First-principles data

The initial uptake of (ethylcyclopentadienyl)(pyrrolyl)ruthenium with no inhibitor on bare W(110) versus amorphous SiO2 with 4.1 OH per nm² (precursor at 10 Pa) was studied in transition-state theory on rev-vdW-DF2//r2SCAN+rVV10 (no better than guessing on published processes) (remark: this method missed its lab check on sticking probabilities; first steps on ideal surfaces, not a film's selectivity; one patch of a glass that a learned potential made; the limits are for a further step that takes 1 s or no time; the slab has a lower form; this approach missed its lab check on selectivity; uptake on SiO2 is rough; uptake on W(110) may be too high), where its lower bound on the orders of magnitude by which uptake is faster on W(110) than on SiO2 at 150 °C equals 0.0 and its log10(uptake rate on W(110) / uptake rate on SiO2) at 150 °C, upper limit equals 6.9.